Computed values

r²SCAN run on GdTa₃O₉ (gadolinium tantalum oxide) (space group #12), T = 300 K finished: median mean free path of heat-carrying phonons = 27 nm, κ-weighted median phonon speed = 2.8 km s⁻¹, median phonon lifetime (heat-carrying modes) = 8.6 ps
r²SCAN run on Ca5NbN5 (space group Cm) (remark: signs depend on the cell's orientation) finished: piezoelectric coefficient e31 = -0.04 C m⁻², piezoelectric coefficient e32 = 0.20 C m⁻², piezoelectric coefficient e33 = -0.08 C m⁻², piezoelectric coefficient e35 = 0.18 C m⁻²
r2SCAN+U run on VP₂O₇ (space group #4) finished: V-projected mean phonon frequency = 325 1/cm, P-projected mean phonon frequency = 633 1/cm, O-projected mean phonon frequency = 527 1/cm
r2SCAN+U run on CuMg₆MnO₈ (copper magnesium manganese oxide) (space group #123) (remark: has imaginary modes) finished: most imaginary phonon frequency = -296 1/cm
HSE06 with spin–orbit coupling run on KNO₂ (potassium nitrite) (space group #8), holes in the valence band finished: thermopower S with 1e+18 carriers/cm³ at room temperature = 724 μV K⁻¹, thermopower S with 1e+19 carriers/cm³ at room temperature = 526 μV K⁻¹, thermopower S with 1e+20 carriers/cm³ at room temperature = 329 μV K⁻¹, thermopower S with 1e+21 carriers/cm³ at room temperature = 147 μV K⁻¹
r²SCAN run on La₃AgSiS₇ (space group #173) finished: high-frequency dielectric constant ε∞ = 6.49, ε_ionic = 8.67, optical refractive index = 2.55, Δn = 0.012, reflectance R (hν < Eg) = 0.190, electronic part of the polarisability (αel) = 42.8 Å³ per formula unit
r2SCAN+U run on cobaltkieserite (CoSO₄·H₂O) finished: convex hull distance ΔE_hull = 0.0 meV/atom, theoretical density = 3.24 g cm⁻³; vs experiment: density 3.08 g/cm³ (monoclinic, 298 K)
r2SCAN+U run on SrLaCoO4 (space group I4mm) finished: √⟨u_c²⟩ of O at 298 K = 0.078 angstrom, rms displacement of O perpendicular to c at 298 K = 0.079 angstrom